We ran r2SCAN+rVV10 on MoF6 adsorbed on a full inhibitor layer of ethanol (bound by EtOH → C2H5O* + ½ H2; 5.9 per nm²) on bare Mo(110) (1.54 nm² cell) (remark: the adsorbed precursor is ionized, so this holds only at about one per cell) and found that its shortest F–H distance between the molecule and an inhibitor (F in the molecule, H in the inhibitor) is 2.25 angstrom, its vertical distance of the precursor's Mo above the undisturbed layer's highest heavy atom is 2.0 angstrom and its q_Bader of the adsorbed molecule is -0.98 e.